NH₂/NH-terminated β-Si₃N₄(0001) (6.0 NH₂ nm⁻², 6.0 NH nm⁻²), band of the scissor of NH2 bonded to Hf (2 modes per cell) at the reacting site after the step N-Hf(NH2)(NEtMe)2* + NH3 → N-Hf(NH2)2(NEtMe)* + HNEtMe (earlier: Hf(NEtMe)4 binds at N-H and loses NEtMe as HNEtMe, then NH3 replaces the grafted group's NEtMe with NH2, releasing HNEtMe), supercell cross-section 1.5 nm²
functional: rev-vdW-DF2
remark: such values missed their lab check in r2SCAN+rVV10; the product may have lower forms
harmonic wavenumber (intensity-weighted mean): 1493 cm-1